Simulation summary

When hexagonal CrCoGe (No. 189) is calculated with MS-PBEl (remark: doubtful: it includes the strain energy of another functional's geometry), the E_f is -0.1 eV atom⁻¹.
We ran r2SCAN on triclinic RbB3S5 (No. 1) and found that its E_f is -0.8 eV atom⁻¹.
When trigonal Ca3Y2MoO9 (No. 164) is calculated with r2SCAN-L (remark: doubtful: it includes the strain energy of another functional's geometry), the E_f is -2.9 eV atom⁻¹.
We ran MACE-MPA-0 (machine-learned potential) on hexagonal Pd5Mg (No. 189) and found that its E_f is -0.3 eV atom⁻¹.
When tetragonal Sc4Au3Cu (No. 123) is calculated with vdW-DF3-opt1, the E_f is -0.7 eV atom⁻¹.
When rhombohedral SrVSb2 (No. 166) is calculated with revTPSS (remark: doubtful: it includes the strain energy of another functional's geometry), the E_f is -0.4 eV atom⁻¹.
We ran LDA on Y3In4Al2 (C2/m) and found that its E_f is -0.5 eV atom⁻¹.
We ran TM on ZnAl2B6 (P6/mmm) (P6/mmm order with 42% unlike pairs) and found that its E_f is 0.0 eV atom⁻¹.
We ran PET-OMat-S+D3(BJ) (machine-learned potential) on triclinic C18H12P4 (No. 2) and found that its E_f is 0.2 eV atom⁻¹.
When hexagonal YAg2Sb (No. 194) is calculated with MS0, the E_f is -0.5 eV atom⁻¹.
When monoclinic FeBiTe (No. 14) is calculated with PBEsol, the E_f is -0.1 eV atom⁻¹.
We ran MS2 on hexagonal Ca3Ag3AsP2 (No. 174) and found that its E_f is -0.8 eV atom⁻¹.
When hexagonal Pd2B (No. 194) is calculated with HSE06, the E_f is -0.2 eV atom⁻¹.
When Hf5NbC3 (P31m) is calculated with r2SCAN, the E_f is -0.7 eV atom⁻¹.
When Co4RuSi5 (P4/m) is calculated with SOGGA (remark: doubtful: it includes the strain energy of another functional's geometry), the E_f is -0.6 eV atom⁻¹.
When monoclinic MgZn3Se4 (No. 12) is calculated with PET-MAD-S 1.6 (machine-learned potential), the E_f is -0.8 eV atom⁻¹.
When Ta5WRu6 (Immm) is calculated with r2SCAN+rVV10, the E_f is -0.4 eV atom⁻¹.
When cubic UTi2 (No. 227) is calculated with LDA, the E_f is 0.3 eV atom⁻¹.
We ran PET-OMat-S (machine-learned potential) on cubic NCl (No. 216) (remark: doubtful: it includes the strain energy of another functional's geometry) and found that its E_f is 2.5 eV atom⁻¹.
When monoclinic Al3S4 (No. 12) is calculated with r2SCAN+D4, the E_f is -1.1 eV atom⁻¹.
When hexagonal HfZrSiP (No. 187) is calculated with PBEsol, the E_f is -1.0 eV atom⁻¹.
We ran LDA on triclinic C6H10Cl4N4Pt (No. 2) (remark: doubtful: it includes the strain energy of another functional's geometry) and found that its E_f is -0.3 eV atom⁻¹.
We ran PBEsol on monoclinic Rb2PdPtO4 (No. 5) (ordered C2 structure) (remark: doubtful: it relaxed to a cell whose proportions differ from the given one's by over 8%) and found that its E_f is -1.0 eV atom⁻¹.
We ran PET-OMat-S (machine-learned potential) on monoclinic SrMg3PbN4 (No. 8) and found that its E_f is -0.4 eV atom⁻¹.